{"compound": "Ti3Cr3S", "space_group": "Cm", "system": "under biaxial strain of +2.4% in the (010) plane", "method": "DFT-LDA", "maximum first-shell bond length around titanium [Å]": 3.134, "out-of-plane strain ε⊥ for the (010) orientation [%]": -2.022}
{"compound": "ordered Ge1.5Si1.5N4", "space_group": "P-6", "system": "-3% (0001) biaxial strain, out-of-plane dimension fixed", "method": "HSE06@PBE", "calculated Eg (direct) [eV]": 5.227}
{"compound": "Zn2GaSc3O8", "space_group": "R-3m", "system": "in the Zn2GaAl3O8 lattice", "method": "GGA-PBEsol", "total (electronic + ionic) dielectric constant": 11.7}
{"compound": "ordered Mg0.5Zn0.5O", "space_group": "Cm", "system": "under biaxial strain of +3% in the (001) plane", "method": "PBE+D3(BJ)", "directional harmonic mean hole mass ⟨1/mh*⟩⁻¹ [mₑ]": 0.816}